Computed values

A sheet of ZrS₂ in R3̄m (2 layers thick) was studied in r²SCAN+D3(BJ), where its cleaving energy equals 0.4 J m⁻².